DFT results

PbZnSe2 (P63mc), Ga_Pb, 1 in every 8 substituted by r2SCAN+rVV10 (remark: doubtful) → substitution energy 0.70 eV
Th3N4 (R-3m), La substituting for Th (4-fold site), 1 in 21 by PET-OMat-S (machine-learned potential) → substitution energy 1.57 eV
Ca2Pd3Zn (R-3m), Sr_Ca, 1 in every 8 substituted by BLYP (remark: doubtful: it includes the strain energy of another functional's geometry) → substitution energy 0.34 eV
Hf2Co5B4 (Fmmm), Au_Co (site 1 of 3), 1 in every 15 substituted by DFT (PBEsol) → substitution energy 2.77 eV
ZnSn2 (Fm-3m), Hg_Zn, 1 in every 8 substituted by DFT (PBEsol) → substitution energy 0.09 eV
BaTi2Nb2O6 (Cmmm), F_O (6-fold site), 1 in every 18 substituted by SevenNet-l3i5+D3(BJ) (machine-learned potential) → substitution energy -0.26 eV
Y2Sn3Sb (I41/amd), In_Sn (12-fold site), 1 in every 12 substituted by r2SCAN meta-GGA → substitution energy 0.34 eV
K4HClBr2 (P2/m), Se_Cl, 1 in every 4 substituted by r2SCAN meta-GGA → substitution energy 3.35 eV
Ta2RuSi2 (C2/m), As_Si, 1 in every 12 substituted by r2SCAN meta-GGA → substitution energy 1.16 eV
Hf6CoSe2 (P31m), Te_Se, 1 in every 6 substituted by DFT (PBEsol) → substitution energy 0.85 eV
V7Al (R-3m), Tl_Al, 1 in every 4 substituted by SevenNet-l3i5 (machine-learned potential) → substitution energy 2.20 eV
BZO (BaZrO3) (Imma), Bi_Zr, 1 in every 8 substituted by MACE-MPA-0 (machine-learned potential) → substitution energy 7.34 eV
CdZn5S3Se3 (Cm), Li_Zn (site 3 of 5), 1 in every 15 substituted by PBEsol+D3(BJ) (remark: doubtful: it includes the strain energy of another functional's geometry) → substitution energy -0.05 eV
kesterite CZGS, Au_Zn, 1 in every 4 substituted by PET-MAD-S 1.6 (machine-learned potential) → substitution energy 2.25 eV
A15 V3Sn, Ag_V, 1 in every 24 substituted by MACE-MPA-0 (machine-learned potential) → substitution energy 1.05 eV
InAl2As3 (P1), C_As (site 6 of 6), 1 in every 12 substituted by r2SCAN meta-GGA → substitution energy 2.81 eV
AuAg5 (P-62m), Pd substituting for Ag (next to 9 Ag and 3 Au), 1 in 30 by PET-OMat-S (machine-learned potential) → substitution energy -0.20 eV
fergusonite lanthanum niobate (C2/c), Cd_Nb, 1 in every 4 substituted by r2SCAN meta-GGA (remark: doubtful: it includes the strain energy of another functional's geometry) → substitution energy 12.43 eV
Ta2W5 (R-3m), Hf_W (next to 4 Ta and 4 W), 1 in every 20 substituted by r2SCAN meta-GGA → substitution energy 0.77 eV
CoPd2Ni (Cmmm), Pt_Ni, 1 in every 8 substituted by r2SCAN meta-GGA (remark: doubtful: the cell isn't fully relaxed) → substitution energy -0.44 eV
Sc2CoGa (P4/mmm), Rh_Co, 1 in every 8 substituted by r2SCAN meta-GGA → substitution energy -1.32 eV
PdZn7 (Fm-3m), Mg_Zn (next to 12 Zn), 1 in every 28 substituted by r2SCAN meta-GGA → substitution energy 0.03 eV
Ca2Pd2Cu (C2/m), Pt_Pd, 1 in every 12 substituted by DFT (PBEsol) (remark: doubtful: it relaxed to a cell whose proportions differ from the given one's by over 8%) → substitution energy -0.47 eV
Hf3Ti3C2N4 (P3m1), Mo_Hf (site 2 of 3), 1 in every 12 substituted by r2SCAN+SOC → substitution energy 2.62 eV
Sr6NbO8 (I4/mmm), S_O (6-fold site), 1 in every 16 substituted by r2SCAN meta-GGA → substitution energy 3.14 eV
LaGa2Si2 (P-3m1), Sb_Si, 1 in every 18 substituted by DFT (PBEsol) → substitution energy -0.05 eV
spinel nickel germanate, Zr_Ni, 1 in every 8 substituted by GAM (remark: doubtful: it includes the strain energy of another functional's geometry) → substitution energy -4.94 eV
MAX-phase Mo2GaC, Br_C, 1 in every 8 substituted by SevenNet-l3i5 (machine-learned potential) → substitution energy 3.88 eV
Pt5AgSi (P4/mmm), As_Si, 1 in every 4 substituted by DFT (PBEsol) → substitution energy 1.53 eV
PbSe2 (I4/mcm), Ti substituting for Pb, 1 in 8 by HSE06 hybrid DFT (remark: doubtful: it includes the strain energy of another functional's geometry) → substitution energy -0.03 eV
Ga4P2AsSb (Pm), Si substituting for As, 1 in 4 by PET-OMAD-S (machine-learned potential) → substitution energy 1.04 eV
MgPb3Sn2Te6 (P-1), Sb_Te (next to 3 Pb and 3 Sn), 1 in every 18 substituted by HSE06 hybrid DFT → substitution energy 1.16 eV